Computed values

At the HSE06 on r2SCAN+rVV10 geometries level, antipolar Pbca-HfO$_{2}$ with 6.25% of the host cations replaced by silicon and 6.25% by tin (stress-free, Hf$_{28}$Si$_{2}$Sn$_{2}$O$_{64}$ SQS supercell, one configuration) (remark: not checked against measurements; the polar phase is strongly distorted) shows a highest occupied state relative to that of the ferroelectric Pca2_1 phase (anion alignment) of 0.20 eV and a CBM position referenced to the CBM of the polar Pca21 phase, using anion alignment of -0.17 eV.

At the HSE06 on r2SCAN+rVV10 geometries level, antipolar Pbca-Hf$_{0.5}$Zr$_{0.5}$O$_{2}$ with 3.12% of the host cations replaced by zinc and 3.12% by tungsten (stress-free, Hf$_{15}$Zr$_{15}$ZnWO$_{64}$ SQS supercell, one configuration) (remark: not checked against measurements) shows a highest occupied state relative to that of the ferroelectric Pca2_1 phase (anion alignment) of 0.00 eV and a CBM position referenced to the CBM of the polar Pca21 phase, using anion alignment of -0.06 eV.

According to HSE06 on r2SCAN+rVV10 geometries, (Y, H)-codoped HfO$_{2}$ in the antipolar Pbca structure (6.25% cation and 3.12% anion substitution, respectively) (stress-free, Hf$_{30}$Y$_{2}$O$_{62}$H$_{2}$ SQS supercell, one configuration) (remark: not checked against measurements) has a highest occupied state relative to that of the ferroelectric Pca2_1 phase (anion alignment) of -0.09 eV and a CBM position referenced to the CBM of the polar Pca21 phase, using anion alignment of -0.16 eV.

At the HSE06 on r2SCAN+rVV10 geometries level, Hf$_{0.5}$Zr$_{0.5}$O$_{2}$ in the tetragonal P42/nmc structure with 3.12% N and 3.12% F on the anion sublattice (stress-free, Hf$_{16}$Zr$_{16}$O$_{60}$N$_{2}$F$_{2}$ SQS supercell, one configuration) (remark: not checked against measurements; the tetragonal cell is distorted, and is tetragonal only on average) shows a highest occupied state relative to that of the ferroelectric Pca2_1 phase (anion alignment) of 0.08 eV and a CBM position referenced to the CBM of the polar Pca21 phase, using anion alignment of 0.14 eV.

According to HSE06 on r2SCAN+rVV10 geometries, HfO$_{2}$ in the tetragonal P42/nmc structure with 3.12% N and 3.12% H on the anion sublattice (Hf$_{32}$O$_{60}$N$_{2}$H$_{2}$ supercell, zero stress) (remark: not checked against measurements) has a highest occupied state relative to that of the ferroelectric Pca2_1 phase (anion alignment) of 0.22 eV and a CBM position referenced to the CBM of the polar Pca21 phase, using anion alignment of 0.07 eV.

At the HSE06 on r2SCAN+rVV10 geometries level, t-phase HfO$_{2}$ (P42/nmc) with 6.25% Li (cation-site basis) and 4.69% compensating O vacancies (O-site basis) (stress-free, Hf$_{30}$Li$_{2}$O$_{61}$ SQS supercell, one configuration) (remark: not checked against measurements; the tetragonal cell is distorted, and is tetragonal only on average) shows a highest occupied state relative to that of the ferroelectric Pca2_1 phase (anion alignment) of 0.04 eV and a CBM position referenced to the CBM of the polar Pca21 phase, using anion alignment of 0.23 eV.

According to HSE06 on r2SCAN+rVV10 geometries, antipolar Pbca-ZrO$_{2}$ with 3.12% of the host cations replaced by germanium and 3.12% by tin (stress-free, Zr$_{30}$GeSnO$_{64}$ SQS supercell, one configuration) (remark: not checked against measurements) has a highest occupied state relative to that of the ferroelectric Pca2_1 phase (anion alignment) of 0.07 eV and a CBM position referenced to the CBM of the polar Pca21 phase, using anion alignment of -0.24 eV.

According to HSE06 on r2SCAN+rVV10 geometries, tetragonal (P42/nmc) HfO2 with Ba on 6.25% of the cation sites and W on 6.25% of the cation sites (stress-free, one quasi-random Hf28Ba2W2O64 cell) (remark: not checked against measurements; the tetragonal cell is distorted, and is tetragonal only on average) has a highest occupied state relative to that of the ferroelectric Pca2_1 phase (anion alignment) of -0.19 eV and a CBM position referenced to the CBM of the polar Pca21 phase, using anion alignment of 0.33 eV.